Calculated properties

BaSnTe2 (P4/mmm) by MS-PBEl (remark: doubtful: it includes the strain energy of another functional's geometry) => energy of mixing from SnTe and BaTe in the Fm-3m structure 109.7 meV/atom